an Si2=N• dangling bond near the Si<sub>3</sub>N<sub>4</sub>/polar GaN interfaces (5.4 Å into the amorphous Si3N4 from interface 1, the Ga face, (0001), of GaN against Si3N4) was studied in r2SCAN meta-GGA (remark: one site in one model; the same calculation in HSE06 missed its lab check), where its transition level above valence band of GaN (+1/0) equals 0.81 eV and its transition level above valence band of GaN (0/-1) equals 1.35 eV.